Computed values

DFT (LDA) predicts that Co4AgTi [F-43m, #216] has a calculated electronic band gap of 0.00 eV. DFT-HSE06 gives Ca2Na2PAs [P4mm, #99] a calculated electronic band gap of 1.82 eV. DFT-HSE06 gives Ba2CrNbS6 [Fm-3m] (remark: not the ground state) a calculated electronic band gap of 0.46 eV. WC predicts that Sn2PbCdS3Se [Pm, #6] has a calculated electronic band gap of 0.00 eV.